Computed values

We ran HSE06 hybrid DFT on TlAg2RhO4 (P-31m) and found that its total magnetic moment per atom is 0.00 μ_B/atom.
We ran DFT (PBEsol) on Lu4SiAsSe2 (I-4m2) and found that its total magnetic moment per atom is 0.00 μ_B/atom.
When RhTe2 (R-3m) is calculated with r2SCAN meta-GGA, the total magnetic moment per atom is 0.00 μ_B/atom.
When LiGaSi2As4 (I-4) is calculated with r²SCANh, the total magnetic moment per atom is 0.00 μ_B/atom.
We ran r²SCAN+rVV10 on RbKPt (Pnma) and found that its total magnetic moment per atom is 0.00 μ_B/atom.
When Ru3PdIn4 (Im-3m) is calculated with r²SCAN+rVV10, the total magnetic moment per atom is 0.00 μ_B/atom.
When SrCu9Au4 (P-31m) is calculated with r2SCAN meta-GGA, the total magnetic moment per atom is 0.00 μ_B/atom.
When CoNi4Zn2Si8 (R-3m) is calculated with DFT (PBEsol), the total magnetic moment per atom is 0.00 μ_B/atom.